First-principles data

r2SCAN ΔSCF on r2SCAN+rVV10 geometries predicts that a surface Hf atom (bonded to 6 O, and to F of the adsorbate; 3.3 Å below the adsorbate-free surface's top heavy atom; one of 2 alike) beside intact adsorbed TaF5 on amorphous HfO2 surface at a coverage of 6.7 OH per nm² (adsorbed at an areal density of 0.84/nm²) (remark: its lab check passed, but had no case like this; one small patch, and a learned potential made the glass; less sure for a transition metal in a compound) has a Hf 4f7/2 binding energy shift relative to the substrate peak of 0.26 eV, an initial-state term of ΔE_B(Hf 4f7/2) relative to the substrate line of 0.15 eV and a Hf 4f7/2 XPS shift due to final-state effects, measured from the substrate's own peak of 0.11 eV.